[HISS] tetragonal Mn2FeRuNi2Ga2 (space group P-4m2, No. 115): magnetic moment = 1.5 μB/atom